First-principles data

KAgTe (space group No. 194) by vdW-DF3-opt1 (remark: doubtful: it includes the strain energy of another functional's geometry) → heat of formation -0.64 eV atom⁻¹
Ti2RhSi2 (space group No. 127) by DFT-PBEsol (remark: without LO-TO splitting) → highest Γ-point phonon frequency 465 cm-1
Tl2CdZnF6 (space group No. 225) by DFT-PBEsol (remark: without LO-TO splitting) → highest Γ-point phonon frequency 488 cm-1
Ga2PN (space group No. 123), +2.4% (001) biaxial strain by PET-OMAD-S (machine-learned potential) → average volume per atom 13.7 A^3/atom